DFT results

Pmn21 WTe2(001) on Pnma Sn2S3(001) by r2SCAN+rVV10 => shortest distance across 3.44 Å, interface dipole -0.18 eV
I41md NbAs(101) on Fm-3m HfO2(111) by r2SCAN+rVV10 => shortest distance across 2.07 Å, interface dipole 0.33 eV
bct In(101)/rhombohedral MoS2(0001) interface by r2SCAN+rVV10 => shortest distance across 3.02 Å, interface dipole -0.77 eV
P6/mmm TaB2(10-11) on Imma NiFe2O4(100) [spinel (110)] by r2SCAN+rVV10 => shortest distance across 1.99 Å, interface dipole -0.91 eV
hexagonal Nd(0001)/cubic CaO(100) interface by r2SCAN+rVV10 => shortest distance across 2.53 Å, interface dipole 2.46 eV
tetragonal NbRu(101)/orthorhombic BaZnOS(110) interface by r2SCAN+rVV10 => shortest distance across 1.90 Å, interface dipole 1.06 eV
cubic BaNbO3(110)/orthorhombic MgTe2O5(110) interface by r2SCAN+rVV10 => shortest distance across 1.90 Å, interface dipole -1.07 eV
full-Heusler Co2MnGe(111)/orthorhombic YCuS2(001) interface by r2SCAN+rVV10 => shortest distance across 2.24 Å, interface dipole -1.11 eV
Fd-3m LiZn(111) on P4mm PbTiO3(100) by r2SCAN+rVV10 => shortest distance across 1.99 Å, interface dipole -0.60 eV
I-43m Pd16S7(110) on P21/m ZrSe3(001) by r2SCAN+rVV10 => shortest distance across 2.41 Å, interface dipole -0.14 eV
full-Heusler Co2FeAl(100)/tetragonal BaHfN2(001) interface by r2SCAN+rVV10 => shortest distance across 1.99 Å, interface dipole 3.48 eV
Fm-3m Pd(100) on I41/amd ZrSiO4(110) by r2SCAN+rVV10 => shortest distance across 2.15 Å, interface dipole 0.01 eV
CaF2-type NiSi2(111)/rhombohedral KNdTe2(10-14) interface by r2SCAN+rVV10 => shortest distance across 2.62 Å, interface dipole 0.63 eV
tetragonal FeF2(110)/trigonal SiO2(01-11) interface by r2SCAN+rVV10 => shortest distance across 1.61 Å
tetragonal Ba2SnO4(001)/SiO2(100) [P41212] interface by r2SCAN+rVV10 => shortest distance across 1.59 Å
full-Heusler Co2FeAl(100)/tetragonal Cu2ZnGeSe4(001) interface by r2SCAN+rVV10 => shortest distance across 2.37 Å, interface dipole -0.57 eV
P21/c ZrO2(11-1) on Pn-3m SiC2N4(100) by r2SCAN+rVV10 => shortest distance across 1.62 Å
hexagonal MoN(11-20)/monoclinic Ta2O5(100) interface by r2SCAN+rVV10 => shortest distance across 2.04 Å, interface dipole -1.23 eV
tetragonal Co2B(101)/orthorhombic perovskite BaTiO3(100) interface by r2SCAN+rVV10 => shortest distance across 1.44 Å, interface dipole 0.07 eV
tetragonal MnAl(001)/orthorhombic CuSbS2(001) interface by r2SCAN+rVV10 => shortest distance across 2.36 Å
cubic Ta3Al2C(110)/cubic CdS(110) interface by r2SCAN+rVV10 => shortest distance across 2.35 Å, interface dipole -0.17 eV
Pm-3m ScAl3(100) on Im-3 IrP3(100) by r2SCAN+rVV10 => shortest distance across 2.47 Å, interface dipole -1.36 eV
orthorhombic YGe3(010)/rhombohedral CaCN2(01-12) interface by r2SCAN+rVV10 => shortest distance across 2.05 Å
P-31m Ta2N(10-10) on Pbcn BiVO4(010) by r2SCAN+rVV10 => shortest distance across 2.06 Å, interface dipole -0.72 eV